r2SCAN predicts that Sc4Fe3Co in P4/nmm has a bulk modulus of 83 GPa. r2SCAN gives MgBe2(PO4)2 in P-3c1 a bulk modulus of 123 GPa. r2SCAN predicts that tantalum silicide (Ta3Si) in No. 62 has a bulk modulus of 213 GPa. r2SCAN gives Ge2Ta2O9 in No. 15 a bulk modulus of 170 GPa. r²SCAN+rVV10 predicts that CsTa3W4SnSb2 in C2/m has a bulk modulus of 71 GPa. r²SCAN+rVV10 gives CsNaTl6Sr12O16 in P3m1 a bulk modulus of 38 GPa. r²SCAN+U gives indium vanadium oxide (InV3O8) in No. 1 a bulk modulus of 139 GPa. r²SCAN+rVV10 gives Ag2Ga2Te3Se in No. 5 a bulk modulus of 51 GPa.